Simulation summary

Compound; Space group; System; Method; Result
GaTa₄C₃; P6₃/mmc; Si at the Ga position (Si(Ga)), 25% Si; HSE; density of states N(E) averaged over approximately E_F ± 0.4 eV 0.270 states/eV per atom
La6BiSb3Te2; P-1; -; HSE; density of states N(E) averaged over approximately E_F ± 0.4 eV 0.304 states/eV per atom
AlTi₂Sr₃O₉; P-3m1; neutral O vacancy defect (Vac(O)) (next to 2 Ti), 45-atom cell; HSE12s; density of states N(E) averaged over approximately E_F ± 0.4 eV 0.228 states/eV per atom
Al₃Ru₂; I4/mmm; Mo at the Ru position (Mo(Ru)), 1 in 10; revTPSS; density of states N(E) averaged over approximately E_F ± 0.4 eV 0.322 states/eV per atom
SnIr; P-3m1; Na at the Sn position (Na(Sn)), 1 in 18; BEEF-vdW; density of states N(E) averaged over approximately E_F ± 0.4 eV 0.435 states/eV per atom
Pd₂Y₃Si₃; P2₁/m; -; GGA-PBEsol; density of states N(E) averaged over approximately E_F ± 0.4 eV 0.497 states/eV per atom
Sc2Co2RhSn2; Cm; -; GGA-PBEsol; "density of states N(E) averaged over approximately E_F ± 0.4 eV 0.640 states/eV per atom; ΔH_mix relative to Sc₂Rh₃Sn₂ (R3m) and Sc₂Co₃Sn₂ (R3m) 6.295 meV/atom"
Ti₂B₃; C2/c; C at the B position (C(B)) (site 3 of 3), 1 in 30; HSE12; density of states N(E) averaged over approximately E_F ± 0.4 eV 0.182 states/eV per atom
Zn₃Zr₃N; Fd-3m; Ti at the Zr position (Ti(Zr)), 1 in 12; WC; density of states N(E) averaged over approximately E_F ± 0.4 eV 0.670 states/eV per atom
NbRh3; Pm-3m; Si substituting for Rh, 8.33% Si; GGA-PBEsol; density of states N(E) averaged over approximately E_F ± 0.4 eV 0.471 states/eV per atom
Sc6PdSi2; P31m; -; N12; density of states N(E) averaged over approximately E_F ± 0.4 eV 1.359 states/eV per atom
CuRh₂Si; P4/mmm; -; HSE; density of states N(E) averaged over approximately E_F ± 0.4 eV 0.280 states/eV per atom